one He atom on defective freestanding ML h-BN (single V_B) | r2SCAN+rVV10 | zero-point vibrational energy (ZPVE) correction at the penetration transition state, referenced to the free gas: 0.079 eV